r2SCAN+D3(BJ) predicts that Te$_{2}$O$_{2}$SeS (Pm, monoclinic) (+1% equibiaxial strain in (001)) has a cell volume per atom of 19.8 Å3/atom.
DFT-PBEsol predicts that Y$_{3}$Co$_{4}$As$_{4}$ (Immm, orthorhombic) has a density of states N(E) averaged over approximately E$_{F}$ ± 0.4 eV of 0.722 states/eV per atom.
DFT-r2SCAN predicts that Co$_{6}$AgCu (C2/m, monoclinic) has a density of states N(E) averaged over approximately E$_{F}$ ± 0.2 eV of 0.769 states/eV per atom, a spin polarization near the Fermi level of -69.27 % and a largest single-site spin moment (m$_{max}$) of 1.982 Bohr magnetons.
DFT-r2SCAN gives rock-salt cadmium(II) telluride an a of 6.084 Å, a ρ of 7.078 g/cm3, an average nearest-neighbor distance ⟨d$_{NN}$⟩ of 3.042 Å, a shortest Te–X distance (X in the first shell) of 3.042 Å and a largest Te–ligand distance in the first coordination shell of 3.042 Å. Measurements on CdTe (F-43m) find a density of 5.85 g/cm³ (polycrystal, hot-pressed).
DFT-r2SCAN gives Ni3Cu2Zn3 (Immm) an a of 2.773 Å, a cell parameter along the b axis of 4.079 Å, a unit-cell parameter c of 16.43 Å, a ρ of 8.922 g/cm3, an average nearest-neighbor distance ⟨d$_{NN}$⟩ of 2.459 Å and a shortest Ni–X distance (X in the first shell) of 2.448 Å.
PBEsol+SOC gives chromium diboride (CrB$_{2}$) (Cmmm, orthorhombic) (udud magnetic order) a total magnetic moment per atom of 0.00 μ_B/atom.
DFT-HSE06 predicts that PbZnSe$_{2}$ (Pmmn, orthorhombic) (remark: doubtful: the k-points may have missed a band edge, or a crossing of bands) has a calculated energy band gap of 0.71 eV.
DFT-PBEsol predicts that barium tetragermanate (BaGe$_{4}$O$_{9}$) (P321, trigonal) (-1.6% equibiaxial strain in (11$\bar{2}$0)) (remark: doubtful: the cell isn't fully relaxed) has a low-frequency dielectric constant of 12.4.
r2SCAN+D3(BJ) predicts that zirconium(IV) telluride (ZrTe$_{2}$) (R$\bar{3}$m, rhombohedral) has a bulk modulus of 25 GPa.
PET-OMat-S (machine-learned potential) gives NiAg8 (I4/mmm) a bulk modulus of 96 GPa.
DFT (LDA) predicts that MgZrCoIn (F$\bar{4}$3m, cubic) has a cell volume per atom of 16.1 Å3/atom.
PBEsol+DMFT predicts that Ti$_{2}$Ge (I4/mcm, tetragonal) has a largest long-lived d-shell local moment in the paramagnetic state of 0.108 Bohr magnetons, a max. d-shell μ$_{inst}$ of 1.651 Bohr magnetons and a quasiparticle mass enhancement of 1.183.